Calculated properties

Formula & Case & Theory & Remark & Result \\
\hline
gaseous Ir(CO)(PH3) & name: carbonyl(phosphine)iridium & binary-encounter-Bethe (BEB) theory on Hartree-Fock orbitals with an ωB97M-V threshold & not checked against measurements; Hartree-Fock's electronic state may differ from DFT's & Maxwellian EII rate coefficient at kT_e = 2 eV 7.6e-16 m³/s; Maxwellian EII rate coefficient at kT_e = 3 eV 4.7e-15 m³/s; Maxwellian EII rate coefficient at kT_e = 5 eV 2.4e-14 m³/s; Maxwellian EII rate coefficient at kT_e = 10 eV 1.1e-13 m³/s \\
clean NiSi(010) slab (Miller indices referred to the Pnma cell with b shortest) & surface Ni atom (bonded to 4 Si, and to Cl of the adsorbate; 0.3 Å above the adsorbate-free surface's top heavy atom; one of 2 alike) beside reacted SnCl4 (split into Cl2Sn (on Ni and Si) and 2 × Cl (on Si)), at a coverage of 0.89/nm² & RPBE ΔSCF on r²SCAN+rVV10 geometries & its lab check passed, but had no case like this; the thin slab distorts; the surface is metastable, as it has a lower form; its calibration, in a metal, may not carry over; other products may be lower & Ni 2p3/2 XPS peak position on a Fermi-referenced binding-energy scale calibrated with one measured line 852.79 eV \\
α-phase Al$_2$O$_3$(0001) surface after hydroxylation, with an areal density of bridging OH of 15.3 nm⁻² & reaction O-SiMe3* + H2O → O-H* + SiMe3(OH) (inhibitor's displacement; following O-H* + SiMe3(NMe2) → O-SiMe3* + HNMe2; the grafted Si is bonded to one O of the surface), lateral cell area of 1.37 nm² & r²SCAN+rVV10 & other bonds change too & zero-point energy correction to the reaction energy from the separated reactants to the separated products 0.02 eV \\
amorphous 2:1:3 indium-gallium-zinc oxide & O atom (bonded to 2 In and 2 Zn; 2.92 Å from the defect) at an O vacancy (charge 0; the missing O was bonded to 2 In and 2 Zn; nearest metals Zn at 1.6 Å, In at 1.7 Å, In at 2.4 Å, Zn at 2.4 Å and Zn at 3.7 Å) & DFT-r2SCAN & such values missed their lab check; a learned potential made the glass & oxygen-17 quadrupolar coupling C_Q -3.28 MHz; electric field gradient asymmetry parameter 0.75 \\